In2Al5P3As4 [R3m], Si substituting for P (next to 4 Al), 1 in 9
functional: r2SCAN+D3(BJ)-ATM
substitution energy E_sub: 2.67 eV

Hf-Cu compound HfCu₂ [P6/mmm, #191], (101̄1) surface, 6.7 Å film
functional: DFT-r2SCAN
electronic density of states near the Fermi level (within about 0.2 eV): 0.715 states/eV per atom

Cr-Pt-Al compound CrPt₂Al [P4/mmm, #123], neutral vacant Pt site, 32-atom cell, from the pure elements
functional: DFT-PBEsol
defect formation enthalpy ΔHf: 2.65 eV

Y-Pd-Sn compound YPdSn [P31m, #157]
functional: DFT-HSE06
electronic density of states near the Fermi level (within about 0.4 eV): 0.321 states/eV per atom

CaGe2O5 [P-1], Ga substituting for Ge (site 1 of 3), 1 in 8
functional: DFT-PBEsol
total spin moment ms of the cell: 1 μ_B
maximum site-projected spin moment: 0.219 μ_B

cadmium tin oxide Cd₆SnO₈ [Fm3̄m, #225]
functional: DD-RSH-CAM
calculated maximum gap around the Fermi energy: 2.445 eV
calculated occupied-unoccupied gap: 2.445 eV

scandium thallium sulfide ScTl₅S₄ [C2/m, #12], 2D sheet, 2 layers
functional: r2SCAN+rVV10
average nearest-neighbor distance: 2.749 Å
thickness between the outermost atoms: 14.97 Å
avg. interlayer spacing: 8.550 Å

Sc-Pd-Ag-In compound Sc₄Pd₂AgIn [R3̄m, #166], (101̄0) surface, 6.8 Å film
functional: rev-vdW-DF2
calculated energy band gap: 0.00 eV

magnesium silicide Mg₃Si₂ [P4₃2₁2, #96], (100) surface, 10.4 Å film
functional: DFT-r2SCAN
average nearest-neighbor distance: 2.584 Å
extent of the slab's atomic coordinates along the surface normal: 9.048 Å
shortest interatomic distance d_min: 2.383 Å

mercury indium lead iodide HgIn₂PbI₄ [C2/m, #12]
functional: DFT (LDA)
remark: doubtful: it includes the strain energy of another functional's geometry
formation enthalpy: -0.79 eV atom⁻¹

(001)-oriented Tl₂BeGeTe₄ surface [I4̄2m, #121], 16.4 Å film
functional: DFT-HSE06
VBM depth below vacuum: 5.11 eV

LuH₂O₂Cl [Pnma, #62], substitutional N impurity at the O site (site 1 of 2), 1 in 16
functional: DFT-HSE06
remark: doubtful: the result may have an error that comes from the set-up or the analysis
maximum site-projected spin moment: 0.270 μ_B